We ran r²SCAN on In3ZnAg4La2 [Amm2] and found that its lowest optical phonon at the zone centre (negative if imaginary) is 22.70 cm⁻¹.
When RhIrCa2N2 [Pmmm] is calculated with r²SCAN, the density of states within about 0.2 eV of the Fermi level is 0.383 states/eV per atom.
We ran PET-MAD-S 1.6 (machine-learned potential) on SnPb4S5 [C2/m] and found that its bulk modulus is 56 GPa.
When In7N3As3Sb [Imm2] is calculated with PET-OMAD-S (machine-learned potential), the lowest optical phonon at the zone centre (negative if imaginary) is 28.62 cm⁻¹.
We ran SevenNet-0 (machine-learned potential) on CuAgHf4 [P4/mmm] and found that its shear modulus (Hill average) is 25.43 GPa, its Young's modulus (Hill average) is 71.32 GPa, its elastic constant C11 is 153.2 GPa, its elastic constant C12 is 98.07 GPa, its elastic constant C13 is 110.5 GPa and its elastic constant C33 is 148.2 GPa.
We ran DFT-LDA on PbSiGe6 [I-4] (+3% isotropic strain within the (001) plane) and found that its volume is 23.9 Å³ per atom.
We ran PBEsol+DMFT on AuCd-type PtNb (+0.8% [001] uniaxial strain) and found that its largest lasting moment of a d shell in the paramagnet is 0.179 μB, its largest instantaneous moment of a d shell is 1.744 μB and its mass enhancement of the quasiparticles is 1.126.
When AgAuZr2 [I4/mmm] is calculated with PET-OMat-S (machine-learned potential), the elastic constant C11 is 128.6 GPa, the elastic constant C12 is 85.78 GPa, the elastic constant C13 is 100.8 GPa, the elastic constant C33 is 160.8 GPa and the elastic constant C44 is 65.39 GPa.
When Zn4MgTe4Se [I-4] is calculated with GGA-PBEsol, the mean electron mass is 0.10 electron masses.
We ran GGA-PBEsol on InAg3Ba2 [Cm] and found that its longitudinal speed of sound in a polycrystal is 2.878 km/s, its transverse speed of sound in a polycrystal is 1.419 km/s and its elastic Debye temperature is 157.0 K.
When Pd2SrSb [R-3m] is calculated with revTPSS, the volume is 23.4 Å³ per atom.
When RhMo3 [Pm-3n] is calculated with HSE, the bulk modulus is 290 GPa.
When Mg2NaRbSb2 [P4mm] is calculated with GGA-PBEsol, the energy of formation is -0.52 eV per atom.
When MoVN2 [P312] is calculated with PET-OMat-S (machine-learned potential), the volume is 9.4 Å³ per atom.
We ran GGA-PBEsol on SrAg2P [I-4m2] and found that its lowest optical phonon at the zone centre (negative if imaginary) is 61.75 cm⁻¹.
We ran r2SCAN+rVV10 on Ge2SSe2Te [P3m1] and found that its density is 5.506 g/cm³, its mean distance to the nearest neighbour is 2.567 Å, its lattice constant a is 3.576 Å, its lattice constant c is 12.60 Å and its mean distance from the Ge site to its 6 nearest neighbours is 2.600 Å.
When Hf4RhGa [P4/mmm] is calculated with GGA-PBEsol, the density of states within about 0.2 eV of the Fermi level is 0.576 states/eV per atom, the Drude plasma energy (mean over directions) is 4.201 eV, the Drude plasma energy (in the basal plane) is 4.717 eV, the Drude plasma energy (along c) is 2.904 eV, the resistivity times mean free path, ρλ (mean over directions) is 14.25 10⁻¹⁶ Ω m² and the resistivity times mean free path, ρλ (in the basal plane) is 11.46 10⁻¹⁶ Ω m².
When MnHfBa2O6 [Fm-3m] is calculated with WC (remark: not the ground state), the net moment is 0.30 μB per atom.
We ran r2SCAN+D3(BJ)-ATM on SnHf3O8 [I-42m] (+3.6% isotropic strain within the (001) plane) and found that its lowest optical phonon at the zone centre (negative if imaginary) is -35.65 cm⁻¹, its mean electronic relative permittivity is 4.769, its long-wavelength refractive index (mean over directions) is 2.184 and its birefringence (extraordinary less ordinary index) is -0.139.
When NiPtHf2Ge2 [R3m] is calculated with SCAN+rVV10, the mean electron mass is 0.66 electron masses.
When InAgYCa [F-43m] is calculated with r2SCAN+rVV10, the volume is 25.4 Å³ per atom.
When GaAg2CaGe [I4mm] (constrained to the SrAg2GaGe lattice) is calculated with MACE-MPA-0 (machine-learned potential), the lowest optical phonon at the zone centre (negative if imaginary) is 45.97 cm⁻¹.
When VNbC [P21/m] is calculated with HSE, the energy of formation is -0.58 eV per atom.
We ran MACE-MPA-0 (machine-learned potential) on Rh6AlHf2Sc3 [Immm] (-1.2% isotropic strain within the (010) plane) and found that its volume is 16.3 Å³ per atom.